With r²SCAN, we obtain for an O atom (bonded to 3 In and 1 Zn; 2.82 Å from the defect) at an O vacancy with one H 2.7 Å away (charge -1; as H on metal; the missing O was bonded to 4 In; the metals nearest to the vacant site are In at 1.9 Å, In at 2.3 Å, In at 2.6 Å, In at 2.7 Å and In at 2.8 Å) in amorphous In-Ga-Zn oxide (In:Ga:Zn = 3:1:1) (remark: such values missed their lab check; a learned potential made the glass; it may ionize in a larger cell; metals trap two of the electrons, and in HSE06 such forms are almost never as stable as charge +1) a NQCC C_Q for ¹⁷O of -1.30 MHz and an asymmetry parameter of the nuclear quadrupole interaction of 0.48.
Calculations on an O atom (bonded to 3 Ga; 2.63 Å from the defect) at an O vacancy holding one H (charge +1; as H on metal; the missing O was bonded to 3 Ga; nearest metals Ga at 1.8 Å, Ga at 2.1 Å, Ga at 2.9 Å, Ga at 3.1 Å and Ga at 3.7 Å) in amorphous Ga-Zn-O with Ga:Zn = 5:1 with HSE06 on r2SCAN geometries (remark: such values missed their lab check; a learned potential made the glass; includes a lasting rearrangement of the glass) yield a NQCC C_Q for ¹⁷O of 5.89 MHz.
Calculations on an O atom (bonded to 1 In, 1 Ga and 1 Zn; 2.87 Å from the defect) at interstitial H (charge -1; as a hydroxyl; nearest metals Ga at 2.3 Å, Zn at 2.4 Å, In at 2.9 Å, Zn at 3.1 Å and In at 3.3 Å) in In-Ga-Zn oxide (amorphous, 2:1:2 metal atomic ratio) with LAK on r2SCAN geometries (remark: such values missed their lab check; a learned potential made the glass; the structure isn't a minimum in HSE06; metals trap two of the electrons, and in HSE06 such forms are almost never as stable as charge +1; includes a lasting rearrangement of the glass) yield a NQCC C_Q for ¹⁷O of 4.42 MHz.
With r2SCAN with semicore states, we obtain for an O atom (bonded to 2 In and 1 Ga at 1.85 to 2.12 Å) in amorphous In-Ga oxide (In:Ga = 1:2) (defect-free, quenched sample 4) (remark: such values missed their lab check; a learned potential made the glass) a NQCC C_Q for ¹⁷O of 5.21 MHz.